| Formula | Case | Method | Remark | Transition-state energy (relative to the separated reactants) [eV] |
|---|---|---|---|---|
| a-HfO2 slab with 6.7 surface OH per nm² | reaction [C4H9S]* + Y(MeCp)3 → MeCp* + [C4H9S]Y(MeCp)2 (Y(MeCp)3 = tris(methylcyclopentadienyl)yttrium) at a full inhibitor layer of butanethiol (bound by BuSH + OH* → C4H9S* + H2O; 3.3 per nm²), 1.19 nm² cell | ωB97M-V//r²SCAN+rVV10 | not checked against measurements; from a constrained structure, not a true saddle; one patch of a glass that a learned potential made | 0.10 |